Simulation summary

## Ru4Zr3Ge in No. 229
PBEsol results
K0: 209 GPa